Compound, Symmetry, System, Functional, Remark, Result, experiment
Rb2SnPo2, Ibam, -, GGA-PBEsol, -, enthalpy of formation -0.6 eV/atom, -
Au₂CuGe₄, R3̄m, -, r²SCAN, -, crystallographic density D_x 9.507 g/cm³; avg. NN distance r_NN 2.580 angstrom; cell length a 4.120 angstrom; lattice constant c 26.66 angstrom; mean first-shell distance at the Ge site 2.880 angstrom, -
NbWS3Se, P3m1, -, r2SCAN+D3(BJ), -, computed bandgap 0.0 eV, -
C₁₀H₁₀Cl₂HgN₆O₂, P1̄, at 6 GPa, r2SCAN+rVV10, -, CBM effective mass 3.99 mₑ, -
HfTiFe₃Sb₂, P1, -, MACE-MPA-0 (machine-learned potential), -, energy relative to the R3m ordering 33.79 meV atom⁻¹, -
Ga₂As₂Se₃Te₃, P2/m, -, r2SCAN+SOC, -, computed bandgap 0.0 eV, -
Hf₂TiW₃C₂, P3m1, -, DFT-LDA, doubtful: it includes the strain energy of another functional's geometry, enthalpy of formation -0.1 eV/atom, -
Rb₂SrCdBi₂, P4̄m2, -, r2SCAN+D4+SOC, doubtful: the gap is so narrow that the bands may be crossed or inverted, computed bandgap 0.0 eV, -
Al₃GaP₄S₁₂Se₄, P1, biaxially strained by +0.5% in the (001) plane, PET-MAD-S 1.6 (machine-learned potential), -, atomic volume 24 Å^3/atom, -
Sr3CdO4, Pm-3m, -, HSE, -, crystallographic density D_x 5.673 g/cm³; avg. NN distance r_NN 2.524 angstrom; cell length a 5.047 angstrom; avg. NN distance at the Cd site (6 neighbors) 2.524 angstrom, -
Ca₂HfO₄, I4/mmm, -, GGA-PBEsol, -, atomic volume 14 Å^3/atom, -
SbS2, C2/m, +3% biaxial strain in the (001) plane, r2SCAN+D3(BJ), -, harmonic mean of the directional hole effective masses 0.377 mₑ; strain energy E_s 12.63 meV atom⁻¹; average in-plane stress (σ_xx + σ_yy)/2 (tensile > 0) 2.856 GPa, -
CrTi₂HfN₄, R3m, at 4 GPa, r²SCAN, -, atomic volume 10 Å^3/atom, -
BaTiO3, Amm2, -, r²SCAN, -, enthalpy of formation -3.4 eV/atom, BaTiO3 (P4mm): formation enthalpy -1659.8 kJ/mol (298 K)
SnSi₇C₈, R3m, biaxially strained by -1% in the (0001) plane, r²SCAN, -, atomic volume 11 Å^3/atom, -
Ge₂BiNbO₆, R3, -, r2SCAN+rVV10, -, crystallographic density D_x 5.729 g/cm³; avg. NN distance r_NN 2.001 angstrom; cell length a 5.406 angstrom; lattice constant c 18.66 angstrom; avg. NN distance at the Ge site (3 neighbors) 1.962 angstrom, -
ZrPt₂S₆, C2/m, -0.5% [010] uniaxial strain, rev-vdW-DF2, -, strain energy E_s 0.255 meV atom⁻¹; applied uniaxial stress (σ > 0 for tension) -0.773 GPa, -
TeAsI, P2₁/m, biaxially strained by -1.2% in the (100) plane, CAM-B3LYP, -, computed min. direct gap 3.466 eV, -
Rh₃CuAl₂, P3m1, -, r²SCAN, -, atomic volume 14 Å^3/atom, -
Fe₅GaSn₂, I4/mmm, -, DFT-LDA, doubtful: it relaxed to a cell whose proportions differ from the given one's by over 8%; without LO-TO splitting, maximum zone-center phonon frequency (no LO-TO splitting) 340 cm-1, -
HfZrTi₂V₂Ru₂, P4̄m2, -, HSE, -, computed bandgap 0.0 eV, -
C4H9PO4S, Pc, -, r2SCAN+rVV10, -, CBM effective mass 2.92 mₑ, -
CaGaAsO, P6₃mc, shear strain of +0.75% between the [0001] and [11̄00] directions, r2SCAN+D4, -, computed min. direct gap 2.261 eV, -
Sc₂AsSb, P4/mmm, -, r²SCAN, -, DOS within ~0.2 eV of E_F 0.110 states/eV per atom; VRH shear modulus G 49.18 GPa; E_VRH 122.2 GPa; relative total energy (P63/mmc phase taken as zero) 59.08 meV atom⁻¹; Hill-averaged Poisson ratio 0.242; isotropic aggregate V_P 5.300 km/s, -